Computed values

Compound & Case & Theory & Remark & log10(k_rev/s⁻¹) with zero-point energy correction at 125 °C & log10(k_rev/s⁻¹) with zero-point energy correction at 400 °C \\
\hline
Si(110)/SiO₂ system & Si dangling bond (backed by three Si, a centre of the Pb family) near the interface, 0.7 Å into the Si from interface 2, total charge 0, reaction: Si• + H2O → Si-OH + H & LC-ωPBE + transition-state theory with a kT/h prefactor & one path at one site in one model; the bonds that change differ from those named; the released atom ends up bonded, not free; the products have a lower arrangement; not checked against measurements & 6.6 & 9.4 \\
missing O atom near the interface of amorphous SiO₂ with amorphous InGaZnO₄ & 2.2 Å into the amorphous InGaZnO4 from interface 2, total charge +1, reaction: H in the O vacancy → the vacancy + H on a nearby anion & r2SCAN + transition-state theory with a kT/h prefactor & one path at one site in one model; the products have a lower arrangement; not checked against measurements & 1.7 & 6.5 \\